ωB97X-D3(BJ) run on an intermediate of the gas-phase ligand exchange TiF4 + BH3 → TiHF3 + BH2F, singlet, with both the old and the new bonds finished: B–F distance (bond formed in the reaction) = 1.50 Å, B-F Mayer bond order (bond formed by the reaction) = 0.76